model SiOCH: methylated a-SiO₂, 2.8 Si-CH₃ nm⁻², 1.4 OH nm⁻², Mo(CO)6 adsorbed, lateral cell area: 1.45 nm²; ωB97M-V//r²SCAN+rVV10 (remark: not checked against measurements; one patch of a glass that a learned potential made; the slab may have a lower form); molecular ΔE_ads (negative for binding) -0.63 eV